{"formula": "Mo3Se4", "sg": "R-3, rhombohedral", "xc": "DFT (r2SCAN)", "interband ε2 (0.5 eV)": 35, "interband ε2 (0.75 eV)": 15, "interband ε2 (1 eV)": 7.7, "interband ε2 (1.25 eV)": 5.7, "interband ε2 (1.5 eV)": 4.1, "interband ε2 (2 eV)": 13}
{"formula": "PSc2Te2", "sg": "R-3m, rhombohedral", "xc": "r2SCAN+rVV10", "interband ε2 (3 eV)": 10, "interband ε2 (5 eV)": 6.3}
{"formula": "GeIr2La", "sg": "I41/amd, tetragonal", "xc": "DFT (r2SCAN)", "interband ε2 (0.5 eV)": 24, "interband ε2 (0.75 eV)": 29, "interband ε2 (1 eV)": 34, "interband ε2 (1.25 eV)": 31, "interband ε2 (1.5 eV)": 25, "interband ε2 (2 eV)": 22}
{"formula": "P2Sn2Ti5", "sg": "Cmce, orthorhombic", "xc": "DFT (r2SCAN)", "interband ε2 (0.5 eV)": 60, "interband ε2 (0.75 eV)": 53, "interband ε2 (1 eV)": 47, "interband ε2 (1.25 eV)": 33, "interband ε2 (1.5 eV)": 25, "interband ε2 (2 eV)": 17}
{"formula": "GeHf4Sn", "sg": "P4/mcc, tetragonal", "xc": "DFT (r2SCAN)", "interband ε2 (0.5 eV)": 36, "interband ε2 (0.75 eV)": 28, "interband ε2 (1 eV)": 22, "interband ε2 (1.25 eV)": 22, "interband ε2 (1.5 eV)": 19, "interband ε2 (2 eV)": 15}
{"formula": "O-AlNbTi2", "xc": "DFT (r2SCAN)", "interband ε2 (0.5 eV)": 100, "interband ε2 (0.75 eV)": 67, "interband ε2 (1 eV)": 38, "interband ε2 (1.25 eV)": 28, "interband ε2 (1.5 eV)": 27, "interband ε2 (2 eV)": 24}
{"formula": "AgLa2Mg4Pd", "sg": "Amm2, orthorhombic", "xc": "DFT (r2SCAN)", "interband ε2 (0.5 eV)": 61, "interband ε2 (0.75 eV)": 47, "interband ε2 (1 eV)": 32, "interband ε2 (1.25 eV)": 27, "interband ε2 (1.5 eV)": 32, "interband ε2 (2 eV)": 20}
{"formula": "Ca4PdZn", "sg": "P4/mmm, tetragonal", "xc": "DFT (r2SCAN)", "interband ε2 (0.5 eV)": 67, "interband ε2 (0.75 eV)": 44, "interband ε2 (1 eV)": 24, "interband ε2 (1.25 eV)": 14, "interband ε2 (1.5 eV)": 11, "interband ε2 (2 eV)": 6.0}
{"formula": "Au2GaIn2", "sg": "P21/m, monoclinic", "xc": "DFT (r2SCAN)", "interband ε2 (0.5 eV)": 127, "interband ε2 (0.75 eV)": 58, "interband ε2 (1 eV)": 31, "interband ε2 (1.25 eV)": 24, "interband ε2 (1.5 eV)": 22, "interband ε2 (2 eV)": 19}
{"formula": "AgAu6Pt", "sg": "P4/mmm, tetragonal", "xc": "DFT (r2SCAN)", "interband ε2 (3 eV)": 8.1, "interband ε2 (5 eV)": 5.3}
{"formula": "Sr5In5Si", "sg": "P-6m2", "xc": "DFT (r2SCAN)", "interband ε2 (0.5 eV)": 21, "interband ε2 (0.75 eV)": 21, "interband ε2 (1 eV)": 33, "interband ε2 (1.25 eV)": 39, "interband ε2 (1.5 eV)": 32, "interband ε2 (2 eV)": 21}
{"formula": "Ba2SrLaO4", "sg": "P2/m", "xc": "DFT (r2SCAN)", "interband ε2 (0.5 eV)": 0.15, "interband ε2 (0.75 eV)": 1.7, "interband ε2 (1 eV)": 0.40, "interband ε2 (1.25 eV)": 0.34, "interband ε2 (1.5 eV)": 0.65, "interband ε2 (2 eV)": 0.65}
{"formula": "AsCuNi", "sg": "P4/nmm, tetragonal", "xc": "DFT (r2SCAN)", "interband ε2 (0.5 eV)": 55, "interband ε2 (0.75 eV)": 36, "interband ε2 (1 eV)": 20, "interband ε2 (1.25 eV)": 14, "interband ε2 (1.5 eV)": 17, "interband ε2 (2 eV)": 13}
{"formula": "Al16Co3Zr4", "sg": "P4/mmm, tetragonal", "xc": "DFT (r2SCAN)", "interband ε2 (0.5 eV)": 46, "interband ε2 (0.75 eV)": 40, "interband ε2 (1 eV)": 38, "interband ε2 (1.25 eV)": 32, "interband ε2 (1.5 eV)": 27, "interband ε2 (2 eV)": 20}
{"formula": "S8Sc3Zr2", "sg": "C2/m, monoclinic", "xc": "DFT (r2SCAN)", "interband ε2 (0.5 eV)": 2.2, "interband ε2 (0.75 eV)": 4.8, "interband ε2 (1 eV)": 4.7, "interband ε2 (1.25 eV)": 2.2, "interband ε2 (1.5 eV)": 1.8, "interband ε2 (2 eV)": 1.7}
{"formula": "CaY2Rh2", "sg": "P4/mbm", "xc": "DFT (r2SCAN)", "interband ε2 (0.5 eV)": 57, "interband ε2 (0.75 eV)": 49, "interband ε2 (1 eV)": 39, "interband ε2 (1.25 eV)": 29, "interband ε2 (1.5 eV)": 21, "interband ε2 (2 eV)": 17}